Simulation summary

formula  symmetry  case  theory  remark  result
initially bare GaAs(110), then modified (added Cl: 3.0 per nm²)  -  recoil ejection of GaCl from the surface, kick along the outward normal to the group GaCl as a whole with ligands that it shared with its neighbours, which has 3 Ga-As and 1 Cl-Ga bonds to the surface and whose Ga lies 1.91 Å below the highest atom, 1.35 nm² cell at 0 K, one trajectory after a recoil of 5.882 eV  r2SCAN molecular dynamics  -  height gain of the GaCl after 16.54 fs 0.530 Å; height gain of the GaCl after 35.43 fs 1.04 Å; height gain of the GaCl after 59.98 fs 1.57 Å; height gain of the GaCl after 88.41 fs 2.05 Å; height gain of the GaCl after 125.55 fs 2.53 Å; height gain of the GaCl after 172.67 fs 3.01 Å
bare Si(111)-2×2 with adatoms  -  band of the Si-Si stretch of SiH2 bonded to two Si (mixed with the Si-Si stretch of SiH3 bonded to Si; one mode per cell) at the reacting site after the step Si2H6(g) → Si2H5* + H* (at an adatom and the nearest rest atom (bare Si and bare Si)), cell area 1.5 nm²  r2SCAN+rVV10  the product may have lower forms  mean bond length ⟨r⟩ of the stretching bonds 2.348 Å; longitudinal interatomic force constant (Cartesian IFC) of the bond 8.4 eV/Å²; portion of the band attributable to the stated motion 49 %
polar orthorhombic HfO2 (space group Pca2_1) with compensating V_O on 3.12% of O sites and La on 12.5% of cation sites, the dopants filling adjacent cation planes normal to the b axis in turn  -  Hf28La4O62 cell at zero stress, most favorable ferroelectric switching path found without constraints in 32 formula units  r2SCAN+rVV10  not checked against measurements  ΔE_sw (switching barrier) 53.3 meV per formula unit
aluminum antimonide (AlSb)  F-43m  under uniaxial tension along [111], all other stress components relaxed  r²SCAN  -  ΔV/V_0 at 15% tensile strain 10.9 %; ΔV/V_0 at 17.5% tensile strain 13.2 %; ΔV/V_0 at 20% tensile strain 15.7 %